First-principles data

Compound & Symmetry & Case & Method & Remark & Surface energy [J/m2] \\
\hline
FeCoSi(10$\bar{1}$0) & P$\bar{6}$2m, no. 189 & 20.3 Å thick layer & HSE06 & doubtful: it includes the strain energy of another functional's geometry & 2.3 \\
MgHfZrAg(110) & P4mm, no. 99 & 6.7 Å thick layer & MACE-MPA-0 (machine-learned potential) & - & 1.3 \\
YCuPb(10$\bar{1}$0) & P6$_{3}$mc, no. 186 & 15.8 Å thick layer & PBEsol & - & 1.5 \\
ZrRhAs(10$\bar{1}$0) & P$\bar{6}$2m, no. 189 & 5.7 Å thick layer & PET-OMat-S (machine-learned potential) & - & 1.7 \\
BaPd2SnSb & P4/nmm & (100) surface, 4.7 Å film & PBEsol & - & 0.8 \\
MoGe$_{2}$O$_{6}$(001) & C2/c, no. 15 & 7.9 Å thick layer & PBEsol & - & 0.5 \\
SrCo$_{2}$GeP(100) & I4mm, no. 107 & 7.5 Å thick layer & r2SCAN & - & 1.4 \\
MgZn4S4Se & Imm2 & (100) surface, 7.7 Å film & BEEF-vdW & doubtful: it includes the strain energy of another functional's geometry & 0.5 \\
LaCoNiP$_{2}$(100) & I$\bar{4}$m2, no. 119 & 3.8 Å thick layer & r2SCAN & - & 1.2 \\
quaternary Heusler MnRhCoSn(110) & - & 4.3 Å thick layer & PBEsol & - & 1.8 \\
NbRhNi$_{2}$(001) & Pmmn, no. 59 & 9.2 Å thick layer & r2SCAN & - & 2.7 \\
PdIn2 & I4/mcm & (100) surface, 13.1 Å film & BLYP & doubtful: it includes the strain energy of another functional's geometry & 0.4 \\